Crystal; Symmetry; System; Method; Average nearest-neighbor outward relaxation at the defect site [Å]; Largest atomic shift in the host crystal [Å]
monoclinic ordered W0.5Mo0.5S0.75Se1.25; Pm; V_{S}[0] defect (site 1 of 3), cell size N_atoms = 24; PBE+D3(BJ); -0.048; 0.106
rhombohedral HfNbCN; R3m; Nb_{Hf}[0] defect, cell size N_atoms = 28; DFT (r2SCAN); 0.002; 0.031
hexagonal Hf3As2S3; P-62m; V_{As}[0] defect, cell size N_atoms = 24; DFT-PBE; 0.227; 0.336
orthorhombic ordered Hf0.25Zr0.75O2; Pmm2; V_{O}[0] defect (site 4 of 6), cell size N_atoms = 24; DFT-PBEsol; -0.067; 0.138